DFT results

crystal	space group	case	functional	Pd–As nearest-neighbour bond length for charge +1 [Å]	Pd–As nearest-neighbour bond length for charge 0 [Å]
ordered AlSb0.125As0.875	F-43m	Pd interstitial (Pd_i), alloy with an ordered atomic arrangement	DFT-HSE06	2.51	2.56